DFT results

HSE run on monoclinic La₂GaAlO₆ (C2/m) finished: computed least direct gap = 5.44 eV
GGA-PBE run on hexagonal W₃Os₅ (P6₃/mmc) finished: energy of formation = 0.03 eV per atom
HSE run on cubic RbPaS₃ (Pm3̄m) finished: energy of formation = -1.74 eV per atom
r2SCAN0 run on NaLi(BF4)2 (Ima2) finished: volume = 11.1 Å³ per atom